At the r²SCAN+rVV10 level, an antimony dopant on a tellurium site (next to 3 Mo) in NbMoTe4 (P-6m2, hexagonal) (25% Sb doping, +2.4% biaxial strain in the (0001) plane) (remark: doubtful) shows a density of states within about 0.4 eV of the Fermi level of 0.799 states/eV per atom.

According to revPBE, L12 Ni3Mn has a net moment of 1.13 μB per atom. When it is measured, the saturation moment per atom is 1.02 μB (atomically ordered).

At the LDA level, a sheet of skippenite (Bi2Se2Te) (R-3m) (1 layer) shows an ionization potential of 6.11 eV.

According to PBEsol, monoclinic lithium carbonate (0 0 1) (film thickness 5.8 Å) (remark: doubtful: it includes the strain energy of another functional's geometry) has a surface energy of 0.30 J/m².